Calculated properties

| Formula | Symmetry | System | Theory | Total energy with respect to the Cmcm structure [meV per atom] |
|---|---|---|---|---|
| orthorhombic magnesium dititanate | Pmmn | - | AM05 | 130.4 |
| cubic perovskite lanthanum aluminate | - | - | MACE-MPA-0+D3(BJ) (machine-learned potential) | -61.18 |
| rhombohedral TiFeO₃ | R3c | - | PET-OMat-S (machine-learned potential) | -101.6 |
| rock salt lead selenide | Fm3̄m | starting from the halite prototype | r2SCAN+rVV10+SOC | -25.17 |